Computed values

We ran transition-state theory on optB88-vdW//r2SCAN+rVV10 on the reaction O-H* + Hf(NMe2)4 → O-Hf(NMe2)3* + HNMe2 (Hf(NMe2)4 = tetrakis(dimethylamido)hafnium) at a full inhibitor layer of 1,2,4-triazole (bound by triazole + OH* → C2H2N3* + H2O; 4.2 per nm²), less one molecule per cell, on amorphous HfO₂ film surface with an areal OH density of 6.7/nm² (A = 1.19 nm², P = 10 Pa) (remark: not checked against measurements; from a constrained structure, not a true saddle; one patch of a glass that a learned potential made; the top may be a constrained point on the way into the layer; with estimated vibrations) and found that its common logarithm of the net per-site reaction rate in s⁻¹ at 150 °C, competition from other reactions ignored is -0.4, its common logarithm of the net per-site reaction rate in s⁻¹ at 250 °C, competition from other reactions ignored is -1.8 and its common logarithm of the net per-site reaction rate in s⁻¹ at 350 °C, competition from other reactions ignored is -2.8.
When a freestanding (100)-oriented ZrO₂ thin film 6 cation layers thick, cut from the ferroelectric orthorhombic Pca2_1 phase (polar direction c, at the film's own equilibrium in-plane lattice, areas of the bulk-truncated cell, no surface passivation) is calculated with one-shot HSE06 on r2SCAN+rVV10 orbitals and geometries (remark: not checked against measurements), the polymorph energy of the bulk from which the slab was cut, measured from the monoclinic (P21/c) bulk is 62.4 meV per cation.
When an O atom (bonded to 2 In and 1 Ga; 3.53 Å from the defect) at an O vacancy holding one H (charge +1; as H on metal; the missing O was bonded to 3 In and 1 Zn; nearest metals In at 1.8 Å, In at 2.5 Å, In at 2.8 Å, In at 2.9 Å and Zn at 3.0 Å) in low-density amorphous InGaZnO₄ (5.53 g/cm³) is calculated with r²SCAN (remark: not checked against measurements; a learned potential made the glass; without the cell's charged background, about 0.2 eV higher per unit of positive charge; with the core hole its sign may differ), the O 1s XPS binding energy shift (initial-state approximation) referenced to the mean of all O sites in the defect-free film is 0.15 eV and the initial-state ΔBE(O 1s) vs. the same atom without the defect is -0.12 eV.
When the reaction AlCl₂(g) + e⁻ → AlCl⁺(g) + Cl⁻(g) + e⁻ is calculated with CCSD(T)//ωB97X-D3(BJ) (remark: not checked against measurements), the thermochemical threshold at 0 K is 8.68 eV.
When the reaction aniline → NHPh* + H* (by N-H scission, opening one of the surface's Si-O bonds) on (101)-oriented α-cristobalite SiO₂ with single ≡Si–OH groups at a surface concentration of 4.9 nm⁻² (surface cell area 1.63 nm²) is calculated with HSE06-D3(BJ)//r2SCAN+rVV10 (remark: r2SCAN+rVV10 missed its lab check on barriers), the E_a from the adsorbed state is 2.16 eV and the E_TS relative to the separated reactants is 1.24 eV.
We ran ωB97M-V//r2SCAN+rVV10 on the reaction AlH* + 2 F* → Al vacancy + AlHF2(g) at a top Al atom (originally bonded to 2 O and 2 F) on amorphous Al2O3 with 7.2 F per nm² (1.11 nm² cell) (remark: not checked against measurements; one patch of a glass that a learned potential made; the surface is metastable, as it has a lower form) and found that its energy cost of releasing the etch product from the surface into the gas phase is 2.97 eV.
When a copper-on-carbon substitution (Cu_C) in 4H-SiC (2a site, CN = 4 (Si), d_avg = 1.89 Å) is calculated with r²SCAN (remark: the spin is unsure), the N_unpaired (q = +3) is 0.0, the N_unpaired (q = +2) is 1, the N_unpaired (q = -2) is 1, the local magnetic moment on the Cu atom in charge state +2, within its PAW sphere is 0.15 Bohr magnetons and the local magnetic moment on the Cu atom in charge state -2, within its PAW sphere is 0.19 Bohr magnetons.
We ran r2SCAN with HSE06 band edges on Zr on Al's site in Al7BN8 (Cm) (an ordered alloy, on the 4b site with 4 N neighbours at a mean 1.90 Å) (remark: less sure for a partly filled d or f shell; the host's gap may be too narrow; this method missed its lab check) and found that its (+/0) level relative to the valence band maximum is 3.75 eV, its (+/0) level's depth below the conduction band minimum is 1.33 eV, its (0/-) level relative to the valence band maximum is 4.28 eV and its (0/-) level's depth below the conduction band minimum is 0.81 eV.
We ran HSE06 on r2SCAN geometries on Mo_i in amorphous La₂O₃ (net charge +4, Fermi energy at midgap, cell average over ground-state sites) (remark: not checked against measurements; a learned potential made the glass; the glass settled further in some cells; this method may prefer other sites) and found that its E_sol (ref. free Mo atom) is -5.92 eV.
When CoSi(1 1 0) surface (No. 198) (outer planes as cut: Co/CoSi/Si/Si at depths of 0.0/0.7/1.2/1.6 Å) is calculated with optB88-vdW//rev-vdW-DF2 (remark: not checked against measurements), the specific surface energy is 2.53 J m⁻².
When dissociative ionization of gaseous FeF₂(CO) into FeF(CO) + F⁺ + 2 e⁻ by electron impact is calculated with r2SCAN-D4//ωB97X-D3(BJ) (remark: not checked against measurements), the thermochemical threshold at 0 K is 22.03 eV.
When cyclo[CH(CH₃)CH₂CH₂CH₂CH₂]* on Ru(0001) is calculated with detailed balance with unit sticking on r2SCAN+rVV10//rev-vdW-DF2 (remark: the same calculation in rev-vdW-DF2 missed its lab check on binding energies), the log₁₀ of the desorption rate coefficient in s⁻¹ at 200 °C is 6.5, the log₁₀ of the desorption rate coefficient in s⁻¹ at 300 °C is 8.2 and the log₁₀ of the desorption rate coefficient in s⁻¹ at 400 °C is 9.5.
When the reaction OH(surface) + 1/2 Br2(g) → Br(surface) + 1/2 O2(g) + 1/2 H2(g) on rearranged form of hydroxylated hexagonal La2O3(0001), with OH, after replacing 7.5 OH per nm² by Br (1.20 nm² cell) is calculated with HSE06//r2SCAN+rVV10 (remark: not checked against measurements; a rebuilt layer, which a real surface needn't reach), the coverage-averaged reaction energy, 0 → this coverage is 1.13 eV.
We ran PBE0-D3(BJ)//ωB97X-D3(BJ) on gaseous Mo(PMe3) (name: (trimethylphosphine)molybdenum) (remark: not checked against measurements; a ground state's spin is unsure) and found that its VIE is 5.01 eV, its adiabatic ionization energy (AIE) is 4.90 eV, its vertical electron affinity is 0.02 eV and its EA_ad is 0.02 eV.
When the reaction N-AlMe2* + N2H4 → N-AlMe(NHNH2)* + CH4 (co-reactant's ligand exchange; following N-H* + AlMe3 → N-AlMe2* + CH4; the grafted Al is bonded to one N and one NH2 of the surface) on AlN(101̄0) passivated with NH₂ on Al and H on N, one on each top-layer atom (0.93 nm² supercell) is calculated with r2SCAN+rVV10 (remark: this method missed its lab check on barriers; a higher saddle may lie on the way; the saddle covers only part of the step), the activation barrier from the adsorbed state is 2.07 eV, the E_TS relative to separated reactants is 1.51 eV, the E_b,rev referenced to the adsorbed products is 2.26 eV and the overall energy barrier including desorption (largest rise from any state to a later one) is 2.07 eV.
We ran PBEsol ΔSCF on r2SCAN+rVV10 geometries on a surface Mo atom (bonded to 10 Mo, and to O of the adsorbate; level with the adsorbate-free surface's top heavy atom) beside intact adsorbed MoO2Cl2 on adsorbate-free Mo(110) (surface coverage 0.89 nm⁻²) (remark: its lab check passed, but had no case like this; partly dissociated, with a bond stretched by over 18%; at best metastable, as a reacted form is lower) and found that its BE(Mo 3d5/2) relative to the Fermi edge with single-line experimental calibration is 227.91 eV and its Mo 3d5/2 CLS relative to the substrate component is 0.01 eV.